formula & case & functional & shortest N–Cu distance between the molecule and the surface (N in the molecule, Cu in the surface) [angstrom] & shortest Hf–Cu distance between the molecule and the surface (Hf in the molecule, Cu in the surface) [angstrom] & height of the precursor's Hf relative to the undisturbed layer's topmost non-H atom [angstrom] & Bader net charge of the adsorbate [e] \\
\hline
bare (111) face of copper & tetrakis(dimethylamido)hafnium adsorbed on a full inhibitor layer of 1,3-diisopropylimidazol-2-ylidene (bound by IiPr → IiPr*; 1.3 per nm²), less one molecule per cell,, 1.48 nm² cell & r2SCAN+rVV10 & 2.06 & 2.84 & -1.9 & 0.02 \\